Computed values

Y4Rh (space group Pm) by r2SCAN meta-GGA => electrons per atom (filled shells, Y 4d) 2.0, band centre from the Fermi level (filled shells, Y 4d) -1.36 eV, electrons per atom (filled shells, Rh 4d) 8.4, band centre from the Fermi level (filled shells, Rh 4d) -2.77 eV
ScPd₃Cu₂ (space group Cmmm) by r2SCAN meta-GGA => colour CIELAB (L*) 79, colour CIELAB (a*) 0.00, colour CIELAB (b*) 7, colour CIELAB (C*) 7
Ba₂Ag₃Ga₅ (space group P-4m2) by r2SCAN meta-GGA => permittivity at 633 nm (ε1) -8.0, permittivity at 633 nm (ε2) 17
YbPdZn (space group Pnma) by r2SCAN meta-GGA => permittivity at 633 nm (ε1) -7.0, permittivity at 633 nm (ε2) 17
TiNi₂ZnAl₄ (space group I4/mmm) by r2SCAN meta-GGA => states at the Fermi level per eV per atom of its element (Ti 3d) 1.63, states at the Fermi level per eV per atom of its element (Ni 3d) 0.50, states at the Fermi level per eV per atom of its element (Zn 3d) 0.020, states at the Fermi level per eV per atom of its element (Al 3p) 0.21
Mn3NiIr4 (space group Pmmm), 193Ir Mössbauer spectrum by r2SCAN meta-GGA => mean isomer shift against Ir metal 0.77 mm/s
Tl₂HgMnBr₆ (space group P-1) by r2SCAN+U+rVV10 => net moment 0.0 μB per atom
WMoSn (space group I4/mmm) by r2SCAN meta-GGA => resistivity times mean free path along worst axis 217 ×10⁻¹⁶ Ω m²